Relaxed structures from a DFT study of these cases:
- an O vacancy with added H near the interface of amorphous Al2O3 on amorphous SiO2
- an O vacancy near the interface of amorphous Al2O3 on amorphous SiO2

They can include metastable forms and reference structures, such as a clean host or a free molecule. Learned potentials proposed many of the starting structures, and made any amorphous part.

A periodic cell (Al52HO147Si35, charge +3), relaxed in r2SCAN:
235
Lattice="11 0 0 0 11 0 0 0 24.3453" pbc="T T T"
Si 7.143 7.148 0.09
Al 2.209 3.499 0.218
O 4.112 8.563 0.21
O 2.7 5.463 0.329
O 1.084 2.13 0.411
Si 8.993 5.053 0.397
Al 6.093 4.547 0.571
O 2.618 10.458 0.648
Al 6.459 0.358 0.654
Al 1.105 0.38 0.783
Al 10.485 2.753 0.889
O 8.053 8.182 1.028
Al 9.86 7.715 1.115
O 9.4 1.53 1.234
O 7.763 4.223 1.181
O 6.143 6.346 1.152
H 4.241 0.949 1.334
O 1.9 8.029 1.477
O 9.566 6.006 1.622
O 4.939 0.372 1.671
Al 4.117 9.71 1.695
Al 2.322 6.349 1.823
O 2.78 3.335 1.897
O 5.513 3.946 2.12
O 7.484 10.791 2.068
O 10.896 3.523 2.435
O 10.518 8.546 2.482
O 5.621 8.599 2.505
Al 7.364 9.075 2.526
O 0.758 10.889 2.5
Al 8.484 1.218 2.605
Al 5.413 6.801 2.751
Al 1.321 9.168 2.794
O 1.216 5.497 2.894
Al 4.082 3.642 3.015
Al 7.22 4.155 2.995
Al 10.331 5.173 3.002
O 3.679 6.4 3.057
Al 1.464 3.611 3.215
O 3.148 9.75 3.175
O 7.188 2.27 3.368
O 8.791 4.44 3.704
O 6.308 5.668 3.83
O 8.207 8.443 3.898
Al 0.354 0.782 3.959
O 9.613 1.246 3.977
O 1.612 2.01 4.06
O 4.466 2.31 4.094
Al 10.183 8.055 4.22
O 2.844 4.14 4.309
O 10.189 6.323 4.314
Al 5.973 1.563 4.427
O 1.024 8.489 4.409
Al 3.874 10.21 4.712
O 5.565 10.845 4.697
Al 2.922 5.876 4.787
Al 3.019 2.264 5.187
Al 9.447 2.388 5.366
O 10.851 3.439 5.371
Al 9.14 5.247 5.355
O 0.302 10.85 5.478
O 3.003 0.464 5.648
O 4.359 5.724 5.725
Al 6.171 5.995 5.676
Al 7.882 8.236 5.693
O 3.499 8.748 5.656
O 7.934 6.417 5.872
O 9.79 8.556 5.917
O 8.371 3.637 6.01
Al 1.769 8.302 5.981
O 6.041 7.774 6.111
O 7.92 10.041 6.113
O 6.501 1.695 6.176
O 1.908 6.564 6.172
Al 6.466 10.912 6.323
Al 9.685 10.386 6.389
Al 1.601 0.065 6.67
O 9.48 1.226 6.676
O 3.494 2.981 6.721
O 10.206 5.516 6.795
O 6.058 4.565 6.872
Al 10.953 3.966 7.033
Al 4.642 8.447 6.974
Al 7.087 3.175 7.057
Al 4.313 4.602 7.232
O 5.459 9.989 7.301
O 1.623 9.431 7.412
O 1.542 4.232 7.64
O 1.256 1.456 7.667
Al 1.854 5.917 8.047
Al 9.796 6.689 8.003
O 3.639 5.972 8.248
O 10.063 10.465 8.15
Al 10.489 1.288 8.306
Al 2.486 2.816 8.271
O 10.089 3.092 8.342
O 8.713 8.04 8.514
O 3.924 8.743 8.6
O 0.424 6.855 8.668
O 7.277 3.184 8.845
O 8.575 5.593 8.841
O 4.238 3.681 8.947
Al 2.343 9.309 9.13
Al 5.617 9.631 9.062
Al 8.882 9.679 9.209
O 7.271 10.419 9.242
Al 8.912 3.917 9.383
Al 7.61 6.963 9.44
O 5.028 0.229 9.676
O 6.154 7.961 9.654
Al 5.81 3.654 9.812
O 1.937 2.697 9.934
O 1.914 5.379 9.936
O 2.366 10.847 9.976
O 10.829 1.055 10.138
Al 3.803 5.369 10.075
O 5.683 5.335 10.3
Al 6.66 0.705 10.476
Al 0.716 6.69 10.54
O 1.884 8.111 10.45
Al 1.543 1.241 10.845
O 8.293 1.339 10.792
O 9.425 9.939 10.821
O 9.778 4.155 10.879
O 5.888 2.459 11.104
O 10.23 7.345 11.113
Al 4.015 10.912 11.08
Si 9.617 0.485 11.154
Al 1.592 3.989 11.198
O 4.012 6.804 11.207
O 7.72 6.794 11.172
Al 5.848 7.021 11.304
O 3.339 4.14 11.664
Si 3.019 8.011 11.687
O 3.865 9.318 11.677
O 5.837 10.979 11.904
O 2.996 0.947 12.091
O 1.003 5.5 12.146
Si 9.023 7.143 12.143
O 0.934 2.53 12.194
O 7.577 4.015 12.191
Si 9.147 4.336 12.375
O 10.178 0.734 12.646
Si 6.41 3.016 12.606
O 5.991 7.816 12.85
O 9.275 5.799 13.003
O 2.211 7.62 13.017
O 8.572 8.298 13.16
Si 10.78 2.091 13.315
O 5.3 3.946 13.327
Si 3.688 4.019 13.271
O 9.755 3.304 13.427
Si 6.106 0.28 13.481
O 6.844 1.743 13.498
Si 1.657 6.166 13.517
Si 3.222 1.087 13.733
Si 7.086 8.462 13.842
O 3.134 2.678 13.998
O 2.926 5.256 13.986
O 4.65 0.481 14.142
O 6.92 10.074 14.117
O 2.126 0.212 14.504
O 0.571 6.374 14.656
O 0.161 1.766 14.832
O 7.047 7.765 15.289
Si 1.036 0.658 15.626
Si 10.967 6.518 16.152
O 0.205 10.407 16.162
O 9.79 5.431 16.403
O 10.364 7.999 16.41
O 1.786 1.354 16.848
Si 6.886 7.863 16.888
O 1.18 6.267 17.178
O 5.435 7.287 17.302
Si 10.688 9.337 17.263
O 7.091 9.439 17.331
O 7.841 6.753 17.573
O 8.173 1.191 17.663
Si 8.829 5.495 17.717
O 1.652 3.765 17.75
O 8.145 4.009 17.905
O 3.232 8.303 17.972
O 9.45 9.952 18.082
Si 7.977 10.587 18.112
Si 1.836 2.236 18.179
Si 1.882 5.281 18.233
O 3.452 5.674 18.257
Si 4.246 7.092 18.334
O 0.736 8.968 18.428
Si 8.009 2.544 18.611
O 3.27 2.02 18.903
O 9.749 5.952 18.974
Si 2.217 8.995 19.007
O 2.65 10.51 19.248
O 0.714 1.717 19.259
O 6.555 2.292 19.32
O 7.29 10.751 19.589
O 1.193 5.414 19.711
Si 3.324 0.785 19.95
O 9.083 2.557 19.86
O 4.72 7.217 19.914
Si 6.348 0.933 20.194
Si 10.711 5.811 20.249
O 4.83 0.437 20.297
O 2.352 8.14 20.394
Si 0.778 1.344 20.846
Si 3.695 7.602 21.102
O 2.357 1.159 21.224
Si 9.614 3.202 21.249
O 9.953 4.751 21.199
O 10.873 7.065 21.236
O 10.967 0.016 21.299
O 6.686 1.218 21.733
O 0.013 2.497 21.693
O 4.319 8.85 21.989
O 3.463 6.354 22.154
O 8.483 3.008 22.417
O 9.803 9.051 22.443
Si 10.953 7.906 22.585
Si 10.179 10.6 22.656
Si 7.747 1.633 22.835
O 1.465 8.429 22.87
O 8.836 0.445 22.952
O 2.813 3.736 22.977
Si 3.58 5.143 23.196
O 6.312 7.759 23.248
Si 5.194 8.921 23.317
O 5.106 4.788 23.576
O 8.076 5.996 23.792
O 5.945 10.214 23.842
O 10.557 7.196 23.997
O 0.087 10.629 24
O 6.919 1.824 24.242
O 10.154 4.122 24.232
Al 2.32 8.861 24.246

A periodic cell (Al52HO147Si35, charge +3), relaxed in r2SCAN:
235
Lattice="11 0 0 0 11 0 0 0 24.3453" pbc="T T T"
Al 2.615 2.709 0.031
O 1.017 1.986 0.248
Si 7.071 7.175 0.202
O 4.017 9.08 0.286
Si 8.912 5.066 0.377
O 3.191 6.102 0.394
Al 6.052 4.588 0.597
Al 6.494 0.314 0.695
O 2.146 10.592 0.665
Al 10.598 2.858 0.768
Al 0.478 0.381 0.868
Al 9.867 7.726 1.091
O 8.066 8.184 1.064
O 9.776 1.388 1.233
O 7.733 4.209 1.174
O 6.132 6.316 1.253
O 1.844 8.11 1.544
Al 3.695 10.434 1.519
O 9.573 6.002 1.569
O 5.104 0.48 1.82
O 2.775 3.322 1.753
Al 2.427 6.479 1.881
O 5.518 3.921 2.12
O 7.603 10.749 2.093
O 10.909 3.543 2.36
Al 8.619 1.197 2.515
O 10.505 8.504 2.487
Al 7.485 9.025 2.632
O 0.532 10.896 2.622
O 1.259 5.507 2.806
O 5.89 8.434 2.849
Al 1.242 9.249 2.806
Al 4.069 3.515 2.894
Al 10.36 5.175 2.937
Al 5.474 6.766 2.898
Al 1.53 3.643 3.044
Al 7.205 4.066 3.006
O 7.188 2.162 3.117
O 3.069 10 3.112
O 3.705 6.516 3.189
Al 5.749 1.132 3.392
O 8.807 4.399 3.67
O 4.455 2.171 3.946
O 6.323 5.532 3.933
Al 0.308 0.896 4.037
O 9.554 1.295 4.009
O 1.623 2.074 4.015
O 8.414 8.476 4
O 2.942 4.133 4.2
O 10.213 6.279 4.282
Al 10.204 8.018 4.255
O 0.984 8.565 4.433
Al 3.874 10.262 4.649
O 5.582 10.842 4.6
Al 3.036 5.846 4.758
Al 3.083 2.28 5.128
Al 9.142 5.197 5.312
Al 9.338 2.337 5.45
O 10.817 3.273 5.451
O 0.252 10.886 5.52
O 2.997 0.492 5.633
O 3.543 8.779 5.564
Al 7.875 8.232 5.716
O 4.376 5.734 5.832
Al 6.211 5.938 5.752
O 7.997 6.407 5.923
Al 1.836 8.343 5.926
O 8.332 3.663 6.033
O 1.946 6.588 6.068
O 6.09 7.742 6.093
O 9.834 8.355 6.13
O 7.963 10.04 6.072
Al 6.504 0.036 6.202
O 6.536 1.696 6.516
Al 9.685 10.393 6.458
Al 1.597 0.122 6.651
O 3.427 3.041 6.692
O 10.275 5.48 6.703
O 9.446 1.202 6.772
Al 4.714 8.518 6.859
O 6.069 4.614 7.024
Al 10.92 3.912 7.058
Al 7.077 3.181 7.15
O 5.568 10.009 7.215
Al 4.309 4.587 7.294
O 1.682 9.471 7.35
Al 9.793 6.918 7.599
O 1.252 1.461 7.717
O 1.481 4.249 7.715
Al 1.791 5.961 7.802
O 10.12 10.451 8.201
Al 2.467 2.834 8.293
O 3.482 5.89 8.338
Al 10.482 1.294 8.358
O 10.077 3.087 8.391
O 0.434 6.969 8.447
O 8.735 8.114 8.495
O 3.989 8.744 8.495
O 8.69 5.682 8.734
O 7.317 3.288 8.949
O 4.208 3.623 8.968
Al 2.423 9.367 9.022
Al 5.678 9.619 8.973
Al 8.904 9.701 9.223
O 7.296 10.396 9.297
Al 8.94 4.036 9.366
Al 7.716 6.991 9.392
O 6.196 7.925 9.602
O 5.029 0.13 9.694
Al 5.792 3.651 9.837
O 1.882 2.719 9.965
O 2.409 10.854 9.958
O 10.817 1.007 10.196
Al 3.673 5.338 10.154
O 1.719 5.447 10.198
Al 0.651 6.881 10.232
O 1.878 8.201 10.304
O 5.583 5.298 10.376
Al 6.634 0.661 10.502
Al 1.561 1.222 10.846
O 8.272 1.236 10.883
O 9.775 4.154 10.898
O 9.444 9.871 10.856
O 5.885 2.413 11.106
O 7.753 6.755 11.13
O 3.978 6.867 11.132
Al 4.015 10.845 11.107
Si 9.62 0.425 11.22
Al 5.831 6.974 11.211
O 10.29 7.279 11.172
Al 1.474 3.938 11.29
Si 2.915 7.992 11.623
O 3.285 4.152 11.686
O 3.695 9.324 11.853
O 5.791 10.929 11.931
O 3.046 0.973 12.07
Si 9.027 7.089 12.144
O 0.904 2.374 12.225
O 7.575 3.986 12.209
Si 9.154 4.292 12.394
Si 6.413 2.977 12.6
O 0.87 5.023 12.572
O 10.128 0.634 12.733
O 1.981 7.412 12.783
O 6.011 7.782 12.774
O 9.242 5.763 13.038
O 8.562 8.26 13.148
O 5.293 3.893 13.323
Si 3.686 4.032 13.283
Si 10.747 2.007 13.354
O 9.717 3.221 13.433
Si 6.075 0.262 13.496
O 6.847 1.704 13.499
Si 1.636 6.024 13.577
Si 3.214 1.11 13.711
Si 7.069 8.437 13.805
O 3.091 2.698 14.003
O 3.044 5.318 14.039
O 6.881 10.035 14.117
O 4.635 0.511 14.176
O 2.107 0.215 14.454
O 0.655 6.434 14.762
O 0.118 1.722 14.888
O 7.004 7.743 15.263
Si 1.048 0.62 15.615
Si 0.014 6.512 16.225
O 0.258 10.342 16.167
O 9.851 5.397 16.438
O 10.354 7.968 16.498
O 1.821 1.288 16.841
Si 6.9 7.85 16.865
O 1.213 6.27 17.269
O 5.45 7.315 17.333
Si 10.723 9.324 17.298
O 7.153 9.41 17.335
O 7.84 6.704 17.518
O 8.161 1.169 17.624
O 1.82 3.74 17.648
Si 8.861 5.475 17.725
O 8.184 3.993 17.93
O 3.259 8.339 18.009
Si 1.931 2.217 18.133
O 9.493 9.974 18.104
Si 8.007 10.58 18.121
Si 1.946 5.23 18.243
O 3.49 5.71 18.34
Si 4.278 7.131 18.399
O 0.759 8.959 18.474
Si 8.031 2.509 18.592
O 3.373 1.97 18.832
O 9.768 6.003 18.969
Si 2.235 9 19.068
O 0.817 1.765 19.256
O 6.584 2.274 19.317
O 2.613 10.522 19.349
O 7.353 10.756 19.609
O 1.175 5.196 19.678
O 9.129 2.453 19.812
Si 3.389 0.795 19.945
O 4.784 7.307 19.947
O 4.881 0.355 20.228
Si 6.376 0.917 20.206
Si 10.742 5.718 20.227
O 2.391 8.104 20.416
Si 0.891 1.412 20.854
O 9.832 4.707 21.089
O 2.482 1.304 21.217
Si 9.611 3.142 21.203
Si 3.751 7.615 21.17
O 0.065 6.874 21.267
O 0.17 0.066 21.382
O 0.06 2.554 21.645
O 6.603 1.274 21.75
O 4.31 8.895 22.039
O 3.55 6.327 22.12
O 9.924 8.97 22.052
O 8.497 2.914 22.352
Si 0.024 7.858 22.516
Si 10.179 10.482 22.536
O 8.828 0.335 22.647
Si 7.774 1.541 22.801
O 1.51 8.405 22.88
O 2.587 4.044 23.271
Si 3.597 5.3 23.38
Si 5.133 9.074 23.4
O 6.125 7.801 23.46
O 5.096 4.678 23.563
O 6.035 10.331 23.734
O 7.98 6.044 23.816
O 10.483 7.272 23.92
O 10.77 10.331 24.036
O 10.015 4.125 24.123
H 3.812 1.666 24.159
O 7.197 1.698 24.306
Al 2.202 8.928 24.331

A periodic cell (Al52HO147Si35, charge +2, net moment 1 μB), relaxed in r2SCAN:
235
Lattice="11 0 0 0 11 0 0 0 24.3453" pbc="T T T"
Si 7.143 7.145 0.098
Al 2.242 3.479 0.229
O 4.113 8.567 0.196
O 2.719 5.47 0.318
O 1.096 2.124 0.406
Si 8.977 5.037 0.402
Al 6.077 4.555 0.582
Al 6.452 0.353 0.653
O 2.609 10.444 0.65
Al 1.102 0.373 0.787
Al 10.497 2.751 0.89
O 8.06 8.174 1.033
Al 9.862 7.704 1.12
O 9.438 1.502 1.229
O 7.752 4.22 1.188
O 6.136 6.351 1.152
H 4.26 1.008 1.406
O 1.899 8.014 1.477
O 9.575 5.993 1.613
O 4.942 0.372 1.673
Al 4.112 9.72 1.695
Al 2.329 6.333 1.826
O 2.779 3.351 1.918
O 7.499 10.779 2.042
O 5.511 3.936 2.119
O 10.89 3.518 2.436
O 10.522 8.533 2.484
O 5.617 8.618 2.488
Al 7.364 9.076 2.529
O 0.75 10.874 2.499
Al 8.497 1.2 2.592
Al 5.41 6.816 2.763
Al 1.321 9.155 2.796
O 1.207 5.493 2.894
Al 4.087 3.669 3.04
Al 7.206 4.144 3.016
Al 10.33 5.169 3.004
O 3.676 6.384 3.065
Al 1.457 3.607 3.223
O 3.139 9.749 3.176
O 7.198 2.251 3.349
O 8.791 4.43 3.712
O 6.316 5.686 3.836
O 8.22 8.462 3.909
Al 0.352 0.772 3.958
O 9.617 1.244 3.976
O 1.605 2.001 4.062
O 4.447 2.294 4.085
Al 10.175 8.061 4.227
O 2.822 4.133 4.341
O 10.174 6.328 4.309
Al 5.973 1.578 4.418
O 1.012 8.495 4.419
Al 3.868 10.225 4.707
O 5.561 10.853 4.703
Al 2.916 5.878 4.794
Al 3.013 2.273 5.188
Al 9.439 2.392 5.357
O 10.853 3.433 5.371
Al 9.13 5.251 5.352
O 0.295 10.847 5.487
O 2.998 0.471 5.659
O 4.353 5.72 5.739
Al 6.165 5.998 5.677
Al 7.872 8.24 5.697
O 3.493 8.77 5.667
O 7.933 6.423 5.889
O 9.788 8.54 5.947
O 8.38 3.645 6.033
Al 1.768 8.31 5.985
O 6.038 7.779 6.118
O 7.92 10.041 6.132
O 6.498 1.703 6.181
O 1.905 6.575 6.197
Al 6.464 10.92 6.313
Al 9.682 10.388 6.395
Al 1.597 0.072 6.672
O 9.479 1.234 6.678
O 3.494 2.98 6.736
O 10.214 5.522 6.783
O 6.061 4.587 6.907
Al 10.95 3.97 7.026
Al 4.643 8.462 6.973
Al 7.077 3.183 7.056
Al 4.311 4.606 7.237
O 5.473 9.996 7.313
O 1.614 9.438 7.423
O 1.534 4.236 7.648
O 1.25 1.456 7.681
Al 1.847 5.926 8.035
Al 9.791 6.72 7.959
O 10.057 10.478 8.16
Al 10.48 1.299 8.301
Al 2.477 2.818 8.268
O 10.094 3.104 8.35
O 3.631 5.972 8.262
O 8.717 8.059 8.528
O 3.927 8.755 8.609
O 0.411 6.856 8.669
O 8.58 5.615 8.822
O 7.278 3.191 8.855
O 4.233 3.688 8.968
Al 2.338 9.312 9.123
Al 5.619 9.633 9.066
Al 8.883 9.692 9.219
O 7.269 10.418 9.278
Al 8.908 3.942 9.364
Al 7.617 6.976 9.433
O 5.022 0.228 9.69
O 6.153 7.961 9.665
Al 5.811 3.655 9.818
O 1.934 2.699 9.938
O 1.905 5.381 9.946
O 2.357 10.842 9.991
O 10.816 1.068 10.146
Al 3.799 5.369 10.067
O 5.678 5.33 10.325
O 1.88 8.113 10.448
Al 6.651 0.703 10.494
Al 0.707 6.693 10.524
Al 1.532 1.243 10.842
O 8.278 1.33 10.837
O 9.437 9.941 10.831
O 9.73 4.16 10.885
O 5.886 2.465 11.12
O 10.242 7.353 11.136
Al 3.999 10.904 11.082
Si 9.613 0.487 11.166
Al 1.59 3.99 11.196
O 4.006 6.806 11.205
O 7.727 6.792 11.169
Al 5.847 7.01 11.297
O 3.329 4.136 11.682
Si 3.01 8.008 11.686
O 3.845 9.322 11.711
O 5.819 10.978 11.919
O 2.994 0.955 12.093
Si 9.023 7.146 12.145
O 0.928 2.532 12.195
O 0.985 5.481 12.154
O 7.552 4.029 12.254
Si 9.126 4.341 12.386
Si 6.393 3.012 12.628
O 10.182 0.733 12.659
O 5.988 7.803 12.848
O 9.267 5.806 13.014
O 2.201 7.605 13.013
O 8.565 8.305 13.158
Si 10.777 2.097 13.316
Si 3.665 4.009 13.286
O 9.752 3.31 13.431
O 5.274 3.926 13.36
Si 6.087 0.275 13.493
O 6.826 1.737 13.52
Si 1.642 6.155 13.512
Si 3.207 1.081 13.732
Si 7.079 8.457 13.836
O 3.106 2.669 14.016
O 2.905 5.246 14.003
O 6.898 10.065 14.128
O 4.632 0.477 14.16
O 2.105 0.198 14.488
O 0.557 6.379 14.651
O 0.156 1.774 14.837
O 7.052 7.753 15.282
Si 1.027 0.655 15.616
Si 10.962 6.517 16.146
O 0.192 10.407 16.156
O 9.788 5.428 16.399
O 10.358 7.997 16.411
O 1.793 1.34 16.834
Si 6.889 7.857 16.879
O 1.179 6.266 17.168
O 5.435 7.289 17.289
Si 10.69 9.334 17.261
O 7.1 9.434 17.32
O 8.178 1.185 17.647
O 7.836 6.745 17.57
O 1.683 3.762 17.711
Si 8.834 5.494 17.718
O 8.154 4.006 17.907
O 3.242 8.315 17.962
O 9.456 9.947 18.085
Si 7.983 10.583 18.104
Si 1.857 2.236 18.155
Si 1.888 5.276 18.214
O 3.454 5.682 18.24
Si 4.249 7.099 18.326
O 0.746 8.966 18.416
Si 8.021 2.535 18.604
O 3.296 2.012 18.868
O 9.76 5.97 18.962
Si 2.225 8.997 19.003
O 0.737 1.738 19.243
O 2.644 10.514 19.25
O 6.568 2.284 19.312
O 7.3 10.745 19.578
O 1.192 5.385 19.688
O 9.103 2.535 19.841
Si 3.34 0.79 19.932
O 4.727 7.215 19.9
Si 6.36 0.925 20.189
Si 10.719 5.801 20.241
O 4.843 0.425 20.267
O 2.363 8.131 20.379
Si 0.804 1.364 20.833
Si 3.705 7.593 21.099
O 2.386 1.193 21.203
Si 9.618 3.191 21.236
O 9.935 4.744 21.166
O 10.905 7.039 21.237
O 0.009 0.027 21.274
O 6.69 1.206 21.725
O 0.029 2.511 21.674
O 4.337 8.84 21.972
O 3.466 6.337 22.129
O 8.481 2.994 22.386
O 9.841 9.054 22.382
Si 10.975 7.902 22.578
Si 10.213 10.598 22.627
Si 7.762 1.615 22.824
O 8.867 0.442 22.898
O 1.491 8.415 22.859
O 2.835 3.728 22.981
Si 3.593 5.141 23.197
O 6.325 7.772 23.251
Si 5.197 8.926 23.314
O 5.129 4.804 23.554
O 8.08 5.997 23.794
O 5.935 10.235 23.81
O 10.557 7.22 23.989
O 0.11 10.623 23.974
O 6.955 1.801 24.232
O 10.126 4.101 24.219
Al 2.319 8.847 24.256

A periodic cell (Al52HO147Si35, charge +3), relaxed in r2SCAN:
235
Lattice="11 0 0 0 11 0 0 0 24.3453" pbc="T T T"
Si 7.179 7.21 0.111
Al 2.251 3.492 0.234
O 2.674 5.444 0.325
O 3.982 8.309 0.257
O 1.113 2.127 0.4
Si 8.998 5.082 0.38
Al 6.095 4.628 0.572
O 2.665 10.412 0.578
Al 1.167 0.371 0.754
Al 6.341 0.433 0.809
Al 10.502 2.761 0.86
O 6.164 6.401 1.15
Al 9.894 7.736 1.137
O 8.094 8.22 1.052
O 9.412 1.544 1.211
O 7.761 4.25 1.159
O 1.768 7.986 1.477
O 9.582 6.018 1.617
Al 4.177 9.789 1.567
H 4.212 1.198 1.813
Al 2.315 6.347 1.819
O 4.907 0.539 1.922
O 2.81 3.341 1.92
O 5.516 3.986 2.103
O 7.473 10.822 2.102
O 10.913 3.535 2.404
O 5.652 8.621 2.507
O 10.495 8.604 2.507
Al 7.383 9.098 2.547
O 0.815 10.901 2.474
Al 8.507 1.241 2.589
Al 5.417 6.841 2.75
Al 1.339 9.17 2.792
O 1.222 5.499 2.909
Al 4.095 3.744 3.044
Al 7.226 4.173 2.978
Al 10.34 5.178 2.997
O 3.688 6.374 3.038
O 3.184 9.713 3.086
Al 1.466 3.616 3.222
O 7.199 2.29 3.337
O 8.797 4.449 3.69
O 6.31 5.687 3.821
Al 0.375 0.783 3.935
O 8.215 8.453 3.916
O 9.637 1.261 3.955
O 1.626 2.015 4.05
O 4.495 2.387 4.102
Al 10.186 8.071 4.226
O 2.826 4.157 4.332
O 10.188 6.337 4.302
Al 5.977 1.571 4.388
O 1.041 8.489 4.403
Al 3.885 10.199 4.635
O 5.57 10.856 4.681
Al 2.911 5.89 4.798
Al 3.038 2.274 5.173
Al 9.467 2.399 5.349
O 10.868 3.459 5.345
Al 9.145 5.259 5.346
O 0.316 10.85 5.454
O 3.018 0.459 5.591
O 3.51 8.759 5.621
O 4.362 5.733 5.717
Al 6.175 6.006 5.669
Al 7.889 8.245 5.702
O 7.939 6.424 5.874
O 9.804 8.562 5.927
O 8.39 3.644 6
Al 1.782 8.315 5.976
O 6.52 1.704 6.142
O 6.048 7.787 6.101
O 7.931 10.054 6.112
O 1.914 6.581 6.181
Al 6.471 10.925 6.298
Al 9.698 10.395 6.381
Al 1.625 0.073 6.636
O 9.508 1.236 6.656
O 3.508 2.975 6.716
O 10.219 5.524 6.78
O 6.065 4.568 6.854
Al 4.649 8.477 6.948
Al 7.097 3.179 7.036
Al 10.968 3.976 7.014
Al 4.321 4.601 7.225
O 5.473 10.007 7.293
O 1.639 9.447 7.397
O 1.277 1.455 7.647
O 1.556 4.235 7.626
Al 1.863 5.918 8.049
Al 9.806 6.698 7.988
O 10.071 10.475 8.141
O 3.647 5.962 8.248
Al 10.509 1.293 8.292
Al 2.498 2.816 8.261
O 10.108 3.098 8.325
O 8.723 8.046 8.504
O 3.932 8.745 8.577
O 0.431 6.857 8.664
O 7.289 3.188 8.827
O 8.588 5.599 8.828
O 4.25 3.673 8.94
Al 2.354 9.312 9.118
Al 5.629 9.628 9.05
Al 8.895 9.684 9.2
O 7.281 10.412 9.245
Al 8.925 3.921 9.364
Al 7.624 6.968 9.43
O 6.16 7.955 9.641
O 5.037 0.22 9.674
Al 5.823 3.648 9.803
O 1.944 2.696 9.923
O 1.916 5.377 9.932
O 2.376 10.846 9.972
O 10.84 1.059 10.126
Al 3.81 5.36 10.07
O 5.688 5.326 10.299
O 1.892 8.111 10.438
Al 6.669 0.695 10.475
Al 0.72 6.69 10.534
Al 1.554 1.24 10.838
O 8.302 1.331 10.788
O 9.446 9.936 10.81
O 9.78 4.151 10.867
Si 9.63 0.483 11.143
O 5.901 2.451 11.095
O 10.238 7.344 11.116
Al 4.024 10.904 11.078
Al 1.596 3.985 11.19
O 4.014 6.8 11.196
O 7.728 6.791 11.163
Al 5.852 7.012 11.287
O 3.344 4.135 11.656
Si 3.022 8.005 11.681
O 3.865 9.314 11.68
O 5.843 10.971 11.903
O 3.006 0.944 12.088
O 1.004 5.489 12.144
Si 9.027 7.138 12.14
O 0.944 2.525 12.186
O 7.583 4.009 12.189
Si 9.154 4.33 12.365
O 10.193 0.728 12.636
Si 6.419 3.006 12.598
O 5.988 7.812 12.83
O 9.28 5.792 12.996
O 2.207 7.61 13.007
O 8.568 8.286 13.162
Si 10.79 2.084 13.307
O 5.305 3.932 13.32
Si 3.694 4.013 13.264
O 9.765 3.298 13.416
Si 6.112 0.272 13.479
O 6.855 1.734 13.492
Si 1.66 6.154 13.513
Si 3.229 1.085 13.729
Si 7.076 8.449 13.832
O 3.136 2.675 13.994
O 2.938 5.252 13.978
O 4.658 0.483 14.141
O 6.917 10.061 14.118
O 2.138 0.208 14.504
O 0.582 6.349 14.664
O 0.166 1.756 14.825
O 7.01 7.737 15.272
Si 1.037 0.645 15.619
O 0.209 10.383 16.136
Si 10.964 6.49 16.155
O 9.793 5.394 16.406
O 10.355 7.973 16.401
O 1.768 1.336 16.856
Si 6.868 7.829 16.872
O 1.17 6.258 17.197
Si 10.683 9.319 17.24
O 5.42 7.271 17.321
O 7.084 9.404 17.309
O 7.821 6.707 17.538
O 8.128 1.163 17.661
O 1.696 3.762 17.733
Si 8.812 5.455 17.707
O 8.125 3.97 17.916
O 3.234 8.33 17.985
O 9.443 9.942 18.049
Si 7.961 10.552 18.092
Si 1.853 2.234 18.174
Si 1.873 5.273 18.251
O 3.432 5.702 18.322
Si 4.236 7.116 18.365
O 0.725 8.96 18.414
Si 7.999 2.505 18.628
O 3.292 2.004 18.887
O 9.716 5.928 18.969
Si 2.198 9.007 19.01
O 0.734 1.749 19.273
O 2.606 10.523 19.274
O 6.577 2.245 19.404
O 7.281 10.685 19.574
O 1.149 5.357 19.716
O 9.106 2.504 19.845
O 4.715 7.274 19.944
Si 3.326 0.786 19.953
Si 6.355 0.852 20.22
Si 10.668 5.765 20.247
O 4.823 0.396 20.295
O 2.329 8.15 20.398
Si 0.798 1.364 20.857
Si 3.666 7.623 21.124
O 2.379 1.198 21.231
Si 9.587 3.159 21.248
O 9.886 4.717 21.192
O 10.838 7.018 21.232
O 0.012 0.019 21.307
O 0.001 2.494 21.71
O 6.696 1.02 21.782
O 3.436 6.348 22.14
O 4.277 8.855 22.064
O 8.431 2.934 22.386
O 9.819 9.046 22.404
Si 10.933 7.872 22.568
Si 10.227 10.577 22.656
Si 7.752 1.545 22.851
O 1.451 8.366 22.854
O 8.892 0.416 22.989
O 2.86 3.715 22.99
Si 3.575 5.15 23.194
O 6.368 7.926 23.305
Si 5.056 8.842 23.45
O 5.113 4.86 23.573
O 8.067 6.037 23.788
O 10.515 7.197 23.989
O 0.143 10.576 24.001
O 6.902 1.745 24.238
O 10.13 4.124 24.201
Al 2.247 8.788 24.269
O 5.51 10.144 24.321
